Calculated properties

MACE-MPA-0 (machine-learned potential) gives MnIr2Sn (Fm-3m) (using the MnIr2Ga cell parameters) an elastic constant C11 of 290.6 GPa, an elastic constant C12 of 358.8 GPa and an elastic constant C44 of 164.6 GPa. PET-OMat-S (machine-learned potential) predicts that Pt2Pb3 (P-3m1) (using the Pt2In3 cell parameters) has an elastic constant C11 of 174.9 GPa, an elastic constant C12 of 176.9 GPa, an elastic constant C13 of 161.1 GPa, an elastic constant C33 of 219.9 GPa and an elastic constant C44 of 24.93 GPa. SevenNet-0 (machine-learned potential) predicts that TlRhCrO6 (P312) has an elastic constant C11 of 147.0 GPa, an elastic constant C12 of 117.4 GPa, an elastic constant C13 of 54.79 GPa, an elastic constant C33 of 69.08 GPa and an elastic constant C44 of 3.01 GPa. PET-MAD-S 1.6 (machine-learned potential) gives TaRu2 (P6_422) an elastic constant C11 of 299.7 GPa, an elastic constant C12 of 185.3 GPa, an elastic constant C13 of 158.9 GPa, an elastic constant C33 of 451.4 GPa and an elastic constant C44 of -141.3 GPa. PBEsol gives LuBiO4 (I41/amd) (remark: doubtful: the cell is unstable against strain in DFT) an elastic constant C11 of 197.1 GPa, an elastic constant C12 of 50.82 GPa, an elastic constant C13 of 92.93 GPa, an elastic constant C33 of 298.2 GPa and an elastic constant C44 of 47.34 GPa. rev-vdW-DF2 gives ZrMo2Se8 (P-3m1) (remark: doubtful: the cell is unstable against strain in DFT) an elastic constant C11 of 29.81 GPa, an elastic constant C12 of 77.05 GPa, an elastic constant C13 of 17.39 GPa, an elastic constant C33 of 22.13 GPa and an elastic constant C44 of -7.80 GPa. r²SCAN gives Zr2Pt6B (Fm-3m) (remark: doubtful: the cell is unstable against strain in DFT) an elastic constant C11 of 265.6 GPa, an elastic constant C12 of 208.3 GPa and an elastic constant C44 of -289.2 GPa. EAM (force field) gives Ni2AgPb (Fm-3m) an elastic constant C11 of 95.89 GPa, an elastic constant C12 of 98.57 GPa and an elastic constant C44 of 30.14 GPa. SevenNet-0 (machine-learned potential) gives Ca3Nb2O8 (R-3m) an elastic constant C11 of 104.4 GPa, an elastic constant C12 of 57.81 GPa, an elastic constant C13 of 72.49 GPa, an elastic constant C33 of 213.2 GPa and an elastic constant C44 of -77.60 GPa. PET-OMat-S (machine-learned potential) predicts that MoRu4Cu (I422) has an elastic constant C11 of 260.4 GPa, an elastic constant C12 of 275.9 GPa, an elastic constant C13 of 182.1 GPa, an elastic constant C33 of 313.1 GPa and an elastic constant C44 of 36.99 GPa. MACE-MPA-0 (machine-learned potential) gives Co4Fe2PtNi3 (P4mm) (remark: doubtful: it relaxed to a cell whose proportions differ from the given one's by over 8%) an elastic constant C11 of 233.6 GPa, an elastic constant C12 of 172.4 GPa, an elastic constant C13 of 198.4 GPa, an elastic constant C33 of 194.0 GPa and an elastic constant C44 of 139.4 GPa. MACE-MPA-0+D3(BJ) (machine-learned potential) predicts that GdSbO4 (I4_1/a) (remark: doubtful: the cell is unstable against strain in DFT) has an elastic constant C11 of 235.2 GPa, an elastic constant C12 of 130.6 GPa, an elastic constant C13 of 77.79 GPa, an elastic constant C33 of 201.9 GPa and an elastic constant C44 of 28.82 GPa. PBEsol gives YLa2O4Cl (P4/mmm) an elastic constant C11 of 157.4 GPa, an elastic constant C12 of 58.86 GPa, an elastic constant C13 of 20.38 GPa, an elastic constant C33 of 74.36 GPa and an elastic constant C44 of -1.28 GPa. PET-OMat-S (machine-learned potential) predicts that ordered Na0.5K2.5P (P3m1) (remark: doubtful: the cell is unstable against strain in DFT) has an elastic constant C11 of 14.07 GPa, an elastic constant C12 of 24.13 GPa, an elastic constant C13 of 4.25 GPa, an elastic constant C33 of 33.66 GPa and an elastic constant C44 of 1.46 GPa. SevenNet-0 (machine-learned potential) predicts that AuTaCl6 (R-3) has an elastic constant C11 of -4.07 GPa, an elastic constant C12 of 29.14 GPa, an elastic constant C13 of 9.41 GPa, an elastic constant C33 of 24.89 GPa and an elastic constant C44 of -39.83 GPa. PBEsol gives indium antimonide (InSb) (P-6m2) (remark: doubtful: the cell is unstable against strain in DFT) an elastic constant C11 of 50.10 GPa, an elastic constant C12 of 74.39 GPa, an elastic constant C13 of 31.95 GPa, an elastic constant C33 of 98.23 GPa and an elastic constant C44 of 13.09 GPa. SevenNet-l3i5 (machine-learned potential) gives InGa2 (I4/mmm) (remark: doubtful: it relaxed to a cell whose proportions differ from the given one's by over 8%) an elastic constant C11 of 37.41 GPa, an elastic constant C12 of 43.19 GPa, an elastic constant C13 of 38.73 GPa, an elastic constant C33 of 49.42 GPa and an elastic constant C44 of 2.46 GPa. r²SCAN predicts that NaCrTe2 (R-3m) (using the AgCrTe2 cell parameters) has an elastic constant C11 of 73.65 GPa, an elastic constant C12 of 23.15 GPa, an elastic constant C33 of 159.1 GPa, an elastic constant C44 of -25.09 GPa and a highest spin magnetic moment among all atomic sites of 3.227 μ_B. SevenNet-0 (machine-learned potential) gives Nb2Pd3Ag (P4mm) (remark: doubtful: the cell is unstable against strain in DFT) an elastic constant C11 of 168.5 GPa, an elastic constant C12 of 183.1 GPa, an elastic constant C13 of 147.3 GPa, an elastic constant C33 of 201.5 GPa and an elastic constant C44 of 50.70 GPa. r²SCAN gives Ti6Ga2N (Fm-3m) (remark: doubtful: the cell is unstable against strain in DFT) an elastic constant C11 of 85.32 GPa, an elastic constant C12 of 179.4 GPa and an elastic constant C44 of 85.87 GPa. PBEsol gives barium zirconate (BaZrO3) (I4/mcm) an elastic constant C11 of 264.4 GPa, an elastic constant C12 of 93.28 GPa, an elastic constant C13 of 94.60 GPa and an elastic constant C33 of 324.1 GPa. SevenNet-0 (machine-learned potential) predicts that CsTlSe (P4/nmm) (remark: doubtful: it relaxed to a cell whose proportions differ from the given one's by over 8%) has an elastic constant C11 of 18.40 GPa, an elastic constant C12 of 19.29 GPa, an elastic constant C13 of 13.98 GPa, an elastic constant C33 of 25.14 GPa and an elastic constant C44 of 1.49 GPa. EAM (force field) gives fluorite-type platinum dialuminide an elastic constant C11 of 132.5 GPa, an elastic constant C12 of 112.3 GPa and an elastic constant C44 of -21.97 GPa. PBEsol+U+D3(BJ) predicts that LaCuF4 (P4/mmm) has an elastic constant C11 of 159.3 GPa, an elastic constant C12 of 70.40 GPa, an elastic constant C13 of 51.89 GPa, an elastic constant C33 of 139.1 GPa and an elastic constant C44 of -0.49 GPa. SevenNet-0 (machine-learned potential) gives CaCu6As2 (P4/mmm) an elastic constant C11 of 113.4 GPa, an elastic constant C12 of 17.08 GPa, an elastic constant C13 of 61.77 GPa, an elastic constant C33 of 78.45 GPa and an elastic constant C44 of -3.31 GPa. PBEsol predicts that RuCu3Al (I4mm) (remark: doubtful: the cell is unstable against strain in DFT) has an elastic constant C11 of 175.5 GPa, an elastic constant C12 of 193.7 GPa, an elastic constant C13 of 168.0 GPa, an elastic constant C33 of 214.1 GPa and an elastic constant C44 of 135.3 GPa. SevenNet-0+D3(BJ) (machine-learned potential) predicts that Cs2SrBe2F8 (R-3m) has an elastic constant C11 of 41.83 GPa, an elastic constant C12 of 43.30 GPa, an elastic constant C13 of 17.74 GPa, an elastic constant C33 of 44.52 GPa and an elastic constant C44 of 17.40 GPa. N12 gives Na2GaH5 (P4/mmm) (remark: doubtful: the cell is unstable against strain in DFT) an elastic constant C11 of 43.80 GPa, an elastic constant C12 of -4.74 GPa, an elastic constant C13 of 11.56 GPa, an elastic constant C33 of 80.48 GPa and an elastic constant C44 of 3.36 GPa. MACE-MPA-0 (machine-learned potential) predicts that Zn3As2 (P-3m1) (on the lattice of Zn3Sb2) has an elastic constant C11 of -21.46 GPa, an elastic constant C12 of 83.36 GPa, an elastic constant C13 of 2.25 GPa, an elastic constant C33 of 43.20 GPa and an elastic constant C44 of -199.5 GPa. MACE-MPA-0 (machine-learned potential) gives LaPb (Pm-3m) (remark: doubtful: the cell is unstable against strain in DFT) an elastic constant C11 of 6.29 GPa, an elastic constant C12 of 43.18 GPa and an elastic constant C44 of -0.38 GPa. PET-MAD-S 1.6 (machine-learned potential) gives SrPdO3 (P6_3/mmc) (remark: doubtful: the cell is unstable against strain in DFT) an elastic constant C11 of 163.0 GPa, an elastic constant C12 of 54.53 GPa, an elastic constant C13 of 42.33 GPa, an elastic constant C33 of 286.6 GPa and an elastic constant C44 of -28.48 GPa. PET-OMat-S (machine-learned potential) gives Al (P6/mmm) an elastic constant C11 of 86.47 GPa, an elastic constant C12 of 76.68 GPa, an elastic constant C13 of 39.74 GPa, an elastic constant C33 of 109.9 GPa and an elastic constant C44 of -14.22 GPa.